[DD-r2SCANH with spin-orbit coupling] Na1 Sb1 Se2 (P2_1/c): minimum direct energy gap less the fundamental gap with the dielectric-dependent hybrid DD-r²SCANH = 0.02 eV
[r2SCAN meta-GGA] CoRhO4 (cobalt rhodium oxide) (Fdd2): maximum local moment m_max = 0.49 μ_B, net magnetization = 0.40 T, magnitude of the spin polarisation of the Fermi-level density of states = 9 %, energy change from FM to the most stable non-FM ordering = 5 meV per magnetic atom